- MgNiSi (P4/nmm): MVS theoretical bandgap energy 0.00 eV
- Ir<sub>4</sub>P<sub>3</sub>N<sub>5</sub> (P1): HSE06 hybrid DFT (remark: doubtful: two programs disagree under PBEsol) enthalpy of mixing ΔH<sub>mix</sub> from the P21/c end members IrN<sub>2</sub> and IrP<sub>2</sub> 65.47 meV/atom
- Au<sub>2</sub>Cu<sub>2</sub>SnBi (I4mm), (100) surface plane, slab thickness = 4.2 Å: r2SCAN meta-GGA surface energy per unit area 0.68 J/m²
- Sc<sub>6</sub>SiSe<sub>5</sub>, (010) surface slab, thickness ≈ 12 Å, indexed as {110} in the underlying cubic cell, Y substituted for the outermost Sc: HSE06 hybrid DFT average DOS within approximately ±0.2 eV of the Fermi level 0.433 states/eV per atom